Calculated properties

HSE06 gives an Al(C)-O(C) pair in cubic C [Fd-3m, No. 227] (charge 0, spin 1/2, about Cs symmetry, nucleus: C with 4 C at 1.48 to 1.55 Å, 1.48 Å from the atom with the most spin, mean of 2 alike) an A_iso(¹³C) of -26.9 MHz, a dipolar part of the ¹³C hyperfine interaction, (A∥ − A_iso)/2 of 1.34 MHz, a net spin within the atom's Voronoi cell of -0.001 electrons, a local s-channel spin population (PAW-sphere projection) of -0.004 electrons and a N_p↑ − N_p↓ in the atom's PAW sphere of -0.015 electrons. r2SCAN on HSE06 geometries gives Al on Si's site next to Be on Si's site in 4H-SiC [P63mc] (4H polytype, charge 0, spin 1/2, on the hexagonal site of Si and the quasi-cubic site of Si, about Cs symmetry, nucleus: C with 1 Be at 1.80 Å and 3 Si at 1.87 to 1.89 Å, 3.16 Å from the atom with the most spin) (remark: the ground state is unsure; may be spin-contaminated; rough, as it's sensitive to the k-mesh; in a test radical the isotropic part was over 25% off the all-electron value) an A_iso(¹³C) of 14.0 MHz and a dipolar part of the ¹³C hyperfine interaction, (A∥ − A_iso)/2 of 0.67 MHz.